Computed values

compound & system & theory & remark & A_iso(⁶⁷Zn) [MHz] & principal ⁶⁷Zn hyperfine coupling constant of smallest magnitude [MHz] & intermediate-magnitude ⁶⁷Zn A-tensor principal component [MHz] & principal value of A(⁶⁷Zn) with the largest magnitude [MHz] \\
\hline
amorphous InGaZnO4 & Zn atom (neighbours O at 1.90, 2.02, 2.04 and 2.32 Å; H at 1.78 Å; nearest metal Zn at 2.93 Å; 1.78 Å from the defect) at an O vacancy holding two H (charge +1; as two H on metals; the missing O was bonded to 2 In, 1 Ga and 1 Zn; nearest metals Ga at 2.1 Å, In at 2.2 Å, Zn at 2.3 Å, In at 2.5 Å and Zn at 3.2 Å) & LAK on r²SCAN geometries & a learned potential made the glass; the structure isn't a minimum in HSE06; the isotropic part lacks core polarization; this form is never the stable one in HSE06 & -32.5 & -17.3 & -35.0 & -45.2 \\